Computed values

Q: What does PBE+D3(BJ) give for a 2D sheet of Bi₂YSbS₆ [#8] (2 layers thick) (remark: doubtful)?
A: The conduction band minimum below the vacuum level is 4.81 eV.

Q: What does PW91 give for a (110) slab of cubic GaN (8.0 Å thick film)?
A: The conduction band minimum below the vacuum level is 4.35 eV.
In experiments on GaN (P63mc), the electron affinity is 4.1 eV.